DFT results

1. YPtPdIn (P-3m1), neutral Pt vacancy, 32-atom cell: HISS DOS near EF (about ±0.4 eV) 0.451 states/eV per atom
2. ZrMoSi4C6 (Pmm2), Nb substituting for Zr, 1 in 4: PBEsol DOS near EF (about ±0.4 eV) 0.225 states/eV per atom
3. Sc₂GeTe₄ (I4̄m2): r2SCAN (remark: doubtful) hole effective mass mh* harmonically averaged over directions 0.423 m_0
4. Zr2TiSnO8 (C222): rigid-ion Morse (force field) polycrystalline shear modulus in the Voigt-Reuss-Hill approximation 72.01 GPa, E_VRH 191.6 GPa, ω_max(Γ) of the simulation cell 973.6 cm-1, enthalpy of mixing ΔH_mix from the I4̄m2 end members ZrTiO₄ and ZrSnO₄ 2.233 meV per atom, Poisson's ratio (Hill) 0.331, polycrystalline longitudinal elastic wave velocity vl 7.579 km s⁻¹
5. In₂MnMoO₆ (R3): PBEsol mean atomic volume 11.9 Å^3/atom
6. Hf2CoN2 (Fmmm): r2SCAN lattice parameter a 4.427 Å, lattice constant b 4.428 Å, c 11.81 Å, density 12.74 g/cm^3, average nearest-neighbor distance 2.072 Å, average distance d_avg from Co to the 2 nearest atoms 1.967 Å
7. TiPtCuAl (F4̄3m): vdW-DF3-opt1 DOS near EF (about ±0.4 eV) 0.448 states/eV per atom
8. RhPdNiAl (F-43m), (110) surface, 8.4 Å film: HSE06 (remark: doubtful) electron work function 4.45 eV
9. Ti₅ZnGa₂ (C2/m): r2SCAN lattice parameter a 5.659 Å, lattice constant b 5.659 Å, c 8.382 Å
10. CoRh₂S₄ (Fd3̄m): HSE06 (remark: doubtful: it includes the strain energy of another functional's geometry) formation energy from the elements -0.46 eV/atom
11. ZnIn₂GeO₆ (R3), Cd-for-In substitution (site 1 of 2), 1 in 8: r2SCAN lattice parameter a 5.282 Å, c 13.89 Å, average distance from the dopant site to its 6 nearest neighbors 2.251 Å, relative variation of the volume per atom 0.018 %
12. Ti3Pd3Ge2Si, (10-10) film, about 11 Å thick (on the ordered crystal's own axes): PBEsol electron work function 3.80 eV